Calculated properties

Within r2SCAN on r2SCAN+rVV10 geometries, HfS2 (P-3m1) with N on 2.08% of the S sites (6.2×10²⁰ cm⁻³) (bulk layered crystal, periodic array of neutral dopants, at the undoped r2SCAN+rVV10 lattice, no spin-orbit coupling) (remark: not checked against measurements) is found to have a calculated bandgap of the undoped material of 1.387 eV.
Within LAK on r2SCAN geometries, SiGe (F-43m) with Be on 1.56% of the Ge sites (3.7×10²⁰ cm⁻³) (ordered alloy, periodic array of neutral dopants, at the undoped r2SCAN lattice, no spin-orbit coupling) (remark: not checked against measurements) is found to have a calculated bandgap of the undoped material of 1.111 eV.
Within HSE06 on r2SCAN geometries, 4H-SiC:Be (P63mc, 1.56% of Si sites, [Be] = 7.6×10²⁰ cm⁻³) (periodic array of neutral dopants, site beside 4 C (hexagonal), at the undoped r2SCAN lattice, site symmetry 3m, no spin-orbit coupling) (remark: not checked against measurements) is found to have a calculated bandgap of the undoped material of 3.136 eV.
Within LAK on r2SCAN geometries, α-Ga2O3:Si (R-3c) with Si_Ga on 6.25% of Ga sites, 2.6×10²¹ cm⁻³ (periodic array of neutral dopants, at the undoped r2SCAN lattice, no spin-orbit coupling) (remark: not checked against measurements) is found to have a calculated bandgap of the undoped material of 3.833 eV.